Calculated properties

At the RPBE level, the (001) surface of Ta4Mo3Ir [Pmmm] shows a DFT-RPBE adsorption energy E$_{ads}$ of H of -0.767 eV.

At the evGW0 from r²SCAN level, In$_2$GeSe [I$\bar{4}$2d] shows a minimum vertical QP gap in eigenvalue-only self-consistent GW with fixed W (evGW0) of 0.44 eV.

At the r²SCAN+rVV10 level, YZn$_3$Ga [I4mm] shows an average volume per atom of 17.6 Å3/atom.

According to r2SCAN, S$_{i}$ in Pd$_2$Te [Pnma] (remark: with the framework broken) has an E$_b$ of one added S atom of -0.75 eV.